Calculated properties

DFT (PBEsol) run on Ti2WRh, thin (110)-oriented layer, about 9 Å thick, with hafnium in place of the outermost titanium finished: average DOS within approximately ±0.2 eV of the Fermi level = 0.972 states/eV per atom